Simulation summary

crystal; symmetry; case; functional; remark; result
Li6O7Si2; P-42_1m, no. 113; electron carriers; HSE06 + SOC; -; "highest power factor over relaxation time (300 K) 3.3 ×10¹⁰ W/(m K² s); highest power factor over relaxation time (600 K) 9.1 ×10¹⁰ W/(m K² s); highest power factor over relaxation time (900 K) 17 ×10¹⁰ W/(m K² s)"
CdCu2GeSe3Te; Cm, no. 8; mobile holes (h⁺); r2SCAN + SOC; The undoped crystal's own electrons and holes change the coefficient by 10 μV/K or more up to 10¹⁸ per cm³ at 300 K, up to 10¹⁹ at 600 K and up to 10²⁰ at 900 K, and the second set's often at heavier doping and lower temperature too. Those values, of which some even have their sign reversed, hang on the gap, and on giving electrons and holes the same relaxation time. r2SCAN usually makes a gap too narrow. HSE06 gives these bands a gap of 0.72 eV; highest power factor over relaxation time (with a coefficient of at least 100 microvolt per K, 300 K) 6.8 ×10¹⁰ W/(m K² s)